Simulation summary

Pca2_1 Hf$_{0.5}$Zr$_{0.5}$O$_{2}$ (100) slab in vacuum (6 cation layers), polar axis c, Hf and Zr in alternate planes, 1×2 cell, bare, doped with 2 Sc for Hf and 1 O vacancy per 51 Å² cell, dopants in the middle layers | r2SCAN on r2SCAN+rVV10 geometries (remark: not checked against measurements; the doped film is only metastable; includes a rearrangement of a face) | ΔE$_{sol}$ for host + bixbyite Sc$_{2}$O$_{3}$ → Sc-doped host + monoclinic HfO$_{2}$: 0.585 eV per Sc
substrate-free ZrO$_{2}$ film 6 cation layers thick, cut parallel to the (101) plane of the tetragonal P42/nmc crystal, indexed on a 3.6 × 3.6 × 5.2 Å cell, bare, doped with 2 Sc for Zr and 1 O vacancy per 45 Å² cell, dopants in the middle layers | LDA on r2SCAN+rVV10 geometries (remark: not checked against measurements; the doped film is only metastable; includes a rearrangement of a face) | ΔE$_{sol}$ for host + bixbyite Sc$_{2}$O$_{3}$ → Sc-doped host + monoclinic ZrO$_{2}$: 0.555 eV per Sc | absolute value of the change in the vacuum potential jump on dopant incorporation: 0.33 eV